## Mo7W (space group P2/m)
MACE-MPA-0 (machine-learned potential) results
G_VRH: 116.2 GPa
Young's modulus (Voigt–Reuss–Hill average): 310.8 GPa

## Li2CoCl4 (space group Cmmm), +1.5% uniaxial strain along [010], other dimensions held
DFT-PBEsol results
mean nearest-neighbor separation: 2.444 Å
shortest Co nearest-neighbour distance: 2.409 Å
maximum first-shell Co–neighbour separation r_max: 2.412 Å

## K2CuFeH6 (space group P4/mmm)
DFT-PBE results
a: 3.500 Å
unit cell dimension c: 9.209 Å
ρ_calc: 2.997 g/cm3
mean nearest-neighbor separation: 1.875 Å

## Al2AsSb (space group R3m), +4.5% shear strain between [1-100] and [0001]
GW (G0W0 from PBE) results
calculated E_g^dir: 1.345 eV

## SnHgN2 (space group R3m), -1.2% uniaxial strain along [11-20]
PET-MAD-S 1.6 (machine-learned potential) results
energy relative to the unstrained structure: 0.548 meV/atom
applied uniaxial stress (σ > 0 for tension): -0.970 GPa

## MoWO6 (space group Amm2)
GLLB-SC results
remark: doubtful
electron effective mass: 0.59 m₀

## ZnMg2O3 (space group P-3m1), -0.8% uniaxial strain along [0001]
r²SCAN+D4 results
electron effective mass: 0.34 m₀

## Mn3CoLi2O8 (space group R3m), +1% biaxial strain in the (0001) plane
PBE+U results
largest local magnetic moment (spin contribution): 2.869 μ_B